| Formula | Symmetry | System | Theory | Remark | Result |
|---|---|---|---|---|---|
| RhIrBaO6 | P312 | - | r²SCAN | - | energy of formation -1.4 eV per atom |
| PtZrS4 | P2/m | -1% uniaxial deformation along [001] | r²SCAN+D3(BJ) | - | longest distance from Pt to its first shell of neighbours 2.435 Å; mean transverse strain 0.209 % |
| GeSi8C3 | P3m1 | - | r²SCAN | - | volume 15 Å³ per atom |
| Ge2H6Cl5SeTa | Cmc21 | - | r²SCAN+D3(BJ) | - | volume 20 Å³ per atom |
| IrRe3 | Pm-3m | biaxially strained by +2% in the (001) plane, cell otherwise fixed | SCAN | - | density of states within about 0.2 eV of the Fermi level 0.697 states/eV per atom; mean Fermi velocity 5.845 10⁵ m/s; energy relative to the unstrained cell 30.83 meV/atom; mean in-plane stress, positive in tension 17.09 GPa |
| PtCr2WC | P4/mmm | - | PBEsol | - | longitudinal speed of sound in a polycrystal 6.013 km/s; transverse speed of sound in a polycrystal 3.451 km/s; elastic Debye temperature 497.5 K |
| Nb2RuIrO8 | Imm2 | +0.5% biaxial strain in the (001) plane | r²SCAN | - | largest spin moment on one atom 0.726 μB; energy relative to the unstrained cell 0.564 meV/atom; mean in-plane stress, positive in tension 1.868 GPa |
| BiTi2AlO6 | I4mm | - | WC | - | density of states within about 0.2 eV of the Fermi level 0.306 states/eV per atom; spin polarisation near the Fermi level 55.47 %; largest spin moment on one atom 0.852 μB |
| Ta2CoNiSi2 | R-3m | - | PET-OMat-S (machine-learned potential) | - | volume 15 Å³ per atom |
| CaPAsO6 | P312 | - | SevenNet-0 (machine-learned potential) | - | shear modulus (Hill average) 68.61 GPa; Young's modulus (Hill average) 174.2 GPa; elastic constant C11 305.0 GPa; elastic constant C12 112.5 GPa; elastic constant C13 55.44 GPa; elastic constant C33 158.2 GPa |
| Lu2Se3 | R-3 | on the lattice of Sc2Se3 | PBEsol | - | hole mass (harmonic mean over directions) 0.277 m_e |
| In4Te2SeS | R3m | under biaxial strain of +1.5% in the (0001) plane | vdW-DF3-opt1 | - | energy relative to the unstrained cell 2.441 meV/atom; mean in-plane stress, positive in tension 0.873 GPa |
| C3H5N9 | P-1 | under biaxial strain of -3% in the (001) plane | HSEsol | - | calculated band gap 4.6 eV |
| Fe4ZrHf | P-3m1 | - | MACE-MPA-0 (machine-learned potential) | - | energy of formation -0.3 eV per atom |
| CuIr8 | I4/mmm | - | r²SCAN+rVV10 | - | density of states within about 0.2 eV of the Fermi level 1.050 states/eV per atom |
| AgZn5 | P4/mmm | - | PET-OMAD-S (machine-learned potential) | - | lowest optical phonon at the zone centre (negative if imaginary) 51.59 cm⁻¹ |
| Ni3Co6WTi2 | R3m | - | r²SCAN | - | density 9.957 g/cm³; mean distance to the nearest neighbour 2.441 Å; lattice constant a 5.046 Å; lattice constant c 18.36 Å; mean distance from the W site to its 12 nearest neighbours 2.528 Å |
| Sn3TaSe8 | P-3m1 | - | HSE06+D3(BJ) | - | calculated band gap 0.0 eV |
| WSBr4 | P-1 | keeping the WSCl4 lattice | r²SCAN+D3(BJ) | doubtful | mean electron mass 1.97 electron masses |
| Zn2LiSbSe4 | I-42m | - | r²SCAN | - | mean electron mass 0.77 electron masses |
| InNi4U | F-43m | - | HSE06 | - | density of states within about 0.2 eV of the Fermi level 0.477 states/eV per atom; spin polarisation near the Fermi level -7.15 %; largest spin moment on one atom 1.870 μB |
| CuAuBa2As2 | P-6m2 | - | vdW-DF3-opt2 | - | density of states within about 0.2 eV of the Fermi level 0.115 states/eV per atom |
| In3Ni2 | P-3m1 | +2.4% uniaxial deformation along [0001] | SG4 | - | density of states within about 0.2 eV of the Fermi level 0.328 states/eV per atom; uniaxial stress, positive in tension 4.135 GPa |
| Na5CuO2Te | P4/mmm | +2.4% shear strain between [100] and [001] | HSE06+BSE | - | binding energy of the lowest direct exciton 1.675 eV |
| NbCu3Se3Te | R3m | - | mBJ | - | calculated smallest direct gap 1.804 eV |
| TaGa2SbO8 | Cmmm | at 9 gigapascals | HSE06 | - | calculated band gap 3.6 eV |
| Na2Li2TiS2O2 | C2/m | - | SCAN | - | calculated band gap 0.4 eV |
| Ni6CoFe | Pmm2 | - | MEAM (force field) | - | lowest optical phonon at the zone centre (negative if imaginary) 148.6 cm⁻¹ |
| Pt6Rh2CoSc3 | C2/m | biaxially strained by -3.6% in the (001) plane, cell otherwise fixed | HSE06 | - | calculated band gap 0.0 eV |
| TaNi | Pm-3m | - | EAM (force field) | without LO-TO splitting | top optical phonon 225 cm⁻¹ |
| TiZrTe6 | P-1 | - | rVV10 | - | calculated band gap 0.0 eV |
| Ga5As2Bi3 | I-4m2 | - | PET-MAD-S 1.6 (machine-learned potential) | - | energy of formation -0.1 eV per atom |